At the DFT (r2SCAN) level, indium orthovanadate (InVO₄) (P1̄) shows a calculated Eg^dir of 2.68 eV.
At the learned potential, on a structure that it relaxed and DFT didn't level, the (001) surface of BaIrGe3 (I4mm) shows a CO adsorption energy from a machine learning potential (structure relaxed with that potential, not DFT) of -2.11 eV.
At the DFT (r2SCAN) level, the (101̄2) surface plane of Y-Cu compound Y₄Cu₃₃ (P3̄m1) shows an E_surf of 1.56 J m-2.
At the DFT (PBEsol) level, lead niobate (PbNb₂O₆) (R3m) shows a formation energy per atom of -2.38 eV per atom.